Simulation summary

With r²SCAN, we obtain for Li5TiB4 (space group R-3m, rhombohedral) a formation energy of -0.4 eV/atom.
Calculations on LiCdAs (space group P4/nmm, tetragonal) with r²SCAN yield a mass per unit volume of 5.13 g/cm^3, an energy above the convex hull of competing phases of 143 meV per atom and a cohesive energy of 2.29 eV/atom.
Calculations on TlPo (space group Fm-3m, cubic) with r²SCAN yield a V/N of 35 Å³ per atom.
Calculations on K2CuGaP2 (space group Pmmn) with r2SCAN+rVV10 with independent particles and HSE06's gap yield an IPA optical dielectric constant of 8.97, a polarization anisotropy of the absorption onset of 1.51 eV, a photovoltaic efficiency limit for an absorber thickness of 500 nm of 22.2 % and an absorption coefficient at 589 nm of 4.58 per μm.
With r²SCAN, we obtain for ErAu4 (space group I4/m, tetragonal) a formation energy of -0.6 eV/atom.
With rev-vdW-DF2, we obtain for Cs4HgTeF4 (space group P-1, triclinic) a formation energy of -2.2 eV/atom.
Calculations on Cs2MnCrBr6 (space group I4/mmm, tetragonal) with r2SCAN+U+rVV10 yield a formation energy of -1.5 eV/atom.
With GGA-PBE, we obtain for BaSrZn (space group I4mm, tetragonal) (wavelength: 633, thickness: 10) a lowest principal plasma energy of 3.21 eV, a power reflection coefficient at 633 nm of 68 %, a −ε′/ε″ (633 nm) of 1.14, a perceptual lightness L* of 81, a CIE a* of 6 and a CIELAB b* of 4.
Calculations on TlIrI6 (space group R-3) with HSE yield a computed bandgap of 0.0 eV.
With r2SCAN+rVV10, we obtain for Ca2CuPI2 (space group P63/mmc, hexagonal) a net magnetic moment μ of 0.0 μ_B/atom.
Calculations on PbBi2S4 (space group R-3m, rhombohedral) with r2SCAN with spin-orbit coupling yield an Eg (r2SCAN+SOC) of 0.73 eV.
With r²SCAN, we obtain for YRuSi (space group P4/nmm, tetragonal) a V/N of 19 Å³ per atom.
Calculations on Rb2PtI6 (space group I4/m) (anion: I) with r2SCAN+rVV10 yield a ΔE_rxn for hydrolytic decomposition yielding HI of 1.13 eV per H₂O.
With r²SCAN, we obtain for HfMoSi (space group F-43m, cubic) a V/N of 19 Å³ per atom.
With Boltzmann equation in r2SCAN, we obtain for LuYSc2O6 (space group Pmc21, orthorhombic) (temperature: 300) a κl,avg at T = 300 K (r²SCAN) of 2.1 W/m·K.
Calculations on Cu3MgS8 (space group P21) (wavelength: 633, thickness: 10) with r²SCAN yield an absolute reflectance anisotropy between polarizations at 633 nm of 5 points, a volume-normalized absorption cross-section of a small spherical particle in water, averaged over λ = 400–700 nm of 9.2 μm² per μm³, a volume-normalized absorption cross-section of a small spherical particle in water, averaged over λ = 700–1350 nm of 25.2 μm² per μm³ and an imaginary part of the interband dielectric function averaged over 800–2500 nm of 14.5.
With HSE, we obtain for NaMgSb (space group Pnma, orthorhombic) a computed minimum direct energy gap of 1.85 eV, a mass per unit volume of 3.56 g/cm^3 and an energy above the convex hull of competing phases of -114 meV per atom.
Calculations on Na5Ca2Al(PO4)4 (space group Cc) with r2SCAN, of the electrons alone, at long wavelengths yield an index of refraction of 1.563 and an optical anisotropy Δn of 0.017.
Calculations on RbTl2F3 (space group P4/mmm) with the Bethe-Salpeter equation (on r2SCAN's bands) yield a Bethe-Salpeter binding energy Eb of the first singlet exciton of 0.459 eV, an energy of the first bright exciton relative to the lowest singlet exciton of 0.000 meV, a total oscillator strength density of the lowest-lying bright exciton of 2.96 per nm³ and an oscillator strength f of the lowest-energy bright exciton, maximized over light polarization of 4.4 per nm³.
With r2SCAN+D4, we obtain for LaOBr (space group P4/nmm, tetragonal) a lowest zone-center optical phonon frequency of 93 1/cm, a maximum phonon frequency ω_max at Γ (with NAC) of 529 1/cm and a minimum principal static dielectric constant εs,min of 11.11.
Calculations on IrGeP (space group P213, cubic) with r²SCAN yield a net magnetic moment μ of 0.0 μ_B/atom.
With r²SCAN, we obtain for RbZnAlP2 (space group Cccm, orthorhombic) a mass per unit volume of 3.45 g/cm^3, an energy above the convex hull of competing phases of -32 meV per atom and a cohesive energy of 3.18 eV/atom.
With PBEsol, for the best-conducting or the mean polarisation, we obtain for ZrAlSb (space group Pnma, orthorhombic) (wavelength: 633, thickness: 10) a lowest plasmon excitation energy (polarization-averaged or polarized along the best-conducting direction) of 16.26 eV.
With r²SCAN, we obtain for Pr2Ta2O7Cl2 (space group C2/m, monoclinic) a mass per unit volume of 7.08 g/cm^3 and an energy above the convex hull of competing phases of -16 meV per atom.
With r²SCAN, we obtain for K2ZnOsO6 (space group Fm-3m, cubic) (remark: without LO-TO splitting) an ω_max(Γ) of 845 1/cm.
With PBEsol, from the Fermi surface, we obtain for Y4IrI5 (space group C2/m, monoclinic) a mean plasma frequency of 1.09 eV.
With r²SCAN, we obtain for Cs8Au3 (space group Pm-3m, cubic) a net magnetic moment μ of 0.2 μ_B/atom.
With r2SCAN+D4, we obtain for Al2GeSe3Br2 (space group P-3m1, trigonal) a mass per unit volume of 4.05 g/cm^3, an energy above the convex hull of competing phases of 10 meV per atom and a density of states at the Fermi energy of 0.04 per eV per atom.
Calculations on Cd3In2Te5Cl2 (space group Pmma, orthorhombic) with r2SCAN+rVV10 yield a formation energy of -0.7 eV/atom.
Calculations on CsGe2Br5 (space group Cm, monoclinic) with an optimally tuned hybrid (PBE-based, with a spin-orbit correction) yield an offset of the lowest direct gap above the band gap, calculated with the optimally tuned hybrid of 0.00 eV.
With r²SCAN, we obtain for CsGeCl3 (space group R3m, rhombohedral) a mass per unit volume of 1.72 g/cm^3 and a cohesive energy of 3.15 eV/atom. Measurements on CsGeCl3 (hexagonal) find a density of 3.15 g/cm³ (298 K).
Calculations on Y5Se7 (space group C2/m, monoclinic) with r²SCAN yield an optical transmission window width above the lowest-energy plasmon of 0.12 eV, an energy width of the hyperbolic regime of 0.53 eV, a chroma C* of 9, a perceptual lightness L* of 51, a CIE a* of -1 and a CIELAB b* of -9.